Computed values

We ran GGA-PBE on C2 Nb1 Ta1 [P4/mmm] and found that its density of electronic states g(E) within roughly 0.2 eV on either side of the Fermi level is 0.333 states/eV per atom and its Fermi velocity averaged over the Fermi surface is 8.624 10⁵ m/s.
When the (010) face of B2 Fe1 Ni1 [P2$_{1}$/m] (6.0 Å film) is calculated with GGA-PBEsol (remark: doubtful), the average nearest-neighbor distance is 1.913 Å, the extent of the slab's atomic coordinates along the surface normal is 4.436 Å and the smallest interatomic separation is 1.755 Å.